DFT results

Calculations on ZrTi3Se8 (space group R-3m, No. 166) with HSE06 (remark: doubtful: it includes the strain energy of another functional's geometry) yield a formation energy from the elements of -1.33 eV atom⁻¹.
With HSE06, we obtain for TaCo2Al5 (space group I4/mmm) a D(E) averaged from about 0.2 eV below to about 0.2 eV above E_F of 0.102 states/eV per atom.